DFT results

At the Boltzmann equation in r2SCAN level, ZnSiSb2 (space group I-42d) (temperature: 300) shows an average lattice thermal conductivity at 300 K (r2SCAN) of 20.6 W/m-K, a smallest eigenvalue of the κ_L tensor at 300 K (r2SCAN-BTE) of 19.82 W/m-K, a max/min LTC anisotropy at 300 K (DFT-r2SCAN + BTE) of 1.06, a mean fractional phonon linewidth at T = 300 K from r²SCAN Boltzmann transport calculations of 0.53 % and a ratio of coherence conductivity κ_c to total lattice thermal conductivity κ_L at 300 K (BTE with the r2SCAN functional) of 0.64 %. According to r2SCAN meta-GGA, Nb3Mo2ReAl2 (space group C2, #5) has a bulk modulus B of 213 GPa. According to r2SCAN meta-GGA, Cd3Ga2As2Se2S (space group Pmn21, #31) has a theoretical density of 5.31 g/cm^3, an E_compound − E_competing phases of 24 meV atom⁻¹ and a cohesive energy (E_coh) of 2.89 eV atom⁻¹. According to r2SCAN meta-GGA, Mn2TiGe (space group Fm-3m, #225) has an elastic shear modulus of 52 GPa and a Young's modulus E of 133 GPa. At the DFT (PBEsol) level, Li2Pd2H5 (space group P4/mmm, #123) shows an elastic shear modulus of 44 GPa and a Young's modulus E of 113 GPa. In the lab, CaSiO3 (C2/c) shows a refractive index of 1.611 (pseudowollastonite, at 589 nm). In the lab, CaSiO3 (wollastonite, P-1) shows a size of the birefringence of 0.014 (single crystal, at 589 nm). At the HSE06, on the structure from r2SCAN, of the electrons alone, at long wavelengths level, two-layer pseudowollastonite (CaSiO3) (space group C2/c) shows a birefringence Δn calculated with HSE06 of 0.039 and a HSE06 refractive index of 1.621. At the r2SCAN meta-GGA level, the (110) surface of Ga2Se5 (space group I4/m) shows an ionization energy of 5.8 eV. According to r2SCAN meta-GGA, the (0001) surface of Ti3InC2 (space group P63/mmc) has a specific surface energy of 1.8 J m⁻². At the r2SCAN meta-GGA level, IrInAs (space group F-43m, #216) shows a theoretical density of 10.75 g/cm^3, an E_compound − E_competing phases of 297 meV atom⁻¹, a cohesive energy (E_coh) of 4.25 eV atom⁻¹ and a DOS at the Fermi level of 0.52 per eV per atom. At the strained cells' levels (r2SCAN, without spin-orbit coupling) level, LiAuGa2Te4 (space group I-4, #82) shows an electron deformation potential of 5.8 eV. At the r2SCAN meta-GGA level, AgWO3 (space group Pm-3m, #221) shows an elastic shear modulus of 78 GPa and a Young's modulus E of 213 GPa. At the r2SCAN+rVV10 level, Re2Os (space group P63/mmc, #194) shows a theoretical density of 21.67 g/cm^3, an E_compound − E_competing phases of 98 meV atom⁻¹, a cohesive energy (E_coh) of 8.18 eV atom⁻¹ and a DOS at the Fermi level of 0.75 per eV per atom.